Computed values

The (0 1 0) face of Ca2AuGe2 [No. 12] (4.4 Å thick film) was studied in DFT (PBEsol), where its surface energy equals 1.03 J m⁻².
Within HSE06 hybrid DFT, the (1 1 1) face of Sc6Al2O [No. 225] (5.1 Å thick film) (remark: doubtful: it includes the strain energy of another functional's geometry) is found to have a surface energy of 1.35 J m⁻².
The (0001) face of Mo3InS3 [No. 176] (4.4 Å thick film) was studied in r2SCAN meta-GGA, where its surface energy equals 0.90 J m⁻².
The (100) surface of LaRhSiN [P4/nmm] (5.9 Å film) was studied in SevenNet-l3i5 (machine-learned potential), where its surface energy equals 1.17 J m⁻².
Within HSE06 hybrid DFT, the (1 0 0) face of BeHg2Te3 [No. 36] (6.5 Å thick film) is found to have a surface energy of 0.14 J m⁻².
Within DFT-LDA, the (1 1 0) face of V8Co [No. 139] (12.3 Å thick film) (remark: doubtful: it includes the strain energy of another functional's geometry) is found to have a surface energy of 3.14 J m⁻².
The (0 0 1) face of Sc5CN4 [No. 87] (6.7 Å thick film) was studied in r2SCAN meta-GGA, where its surface energy equals 1.39 J m⁻².
The (1 0 0) face of Nb8Co [No. 139] (14.4 Å thick film) was studied in HISS (remark: doubtful: it includes the strain energy of another functional's geometry), where its surface energy equals 1.86 J m⁻².
Within r2SCAN meta-GGA, the (10-11) face of 4H-Ag (11.4 Å thick film) is found to have a surface energy of 1.00 J m⁻². In experiments on Ag (Fm-3m), the mean surface energy is 1.13 J/m² (solid-vapor).
Within DFT (PBEsol), the (100) surface of AuSnAs [C2] (16.7 Å film) is found to have a surface energy of 0.44 J m⁻².
The (1 0 0) face of HgZn2S3 [No. 44] (3.9 Å thick film) was studied in DFT (PBEsol), where its surface energy equals 0.32 J m⁻².
The (1 0 0) face of V2CoNi2Si4 [No. 107] (7.5 Å thick film) was studied in r2SCAN meta-GGA (remark: doubtful), where its surface energy equals 1.60 J m⁻².
The (111) surface of Rb2RuI6 [Fm-3m] (6.4 Å film) was studied in r2SCAN meta-GGA, where its surface energy equals 0.07 J m⁻².
The (0 0 1) face of BaAuGa2 [No. 63] (10.8 Å thick film) was studied in r2SCAN+SOC (remark: doubtful: it includes the strain energy of another functional's geometry), where its surface energy equals 0.75 J m⁻².
The (11-20) face of CdS [No. 160] (4.1 Å thick film) was studied in DFT-LDA (remark: doubtful: it includes the strain energy of another functional's geometry), where its surface energy equals 0.44 J m⁻².
Within r2SCAN meta-GGA, the (110) surface of ScPtPdIn [F-43m] (6.9 Å film) is found to have a surface energy of 1.24 J m⁻².